Lu5ScZn5Si in Cmm2 by DFT (r2SCAN) → mean separation ⟨d⟩ between lutetium and its 8 closest neighbors 2.972 Å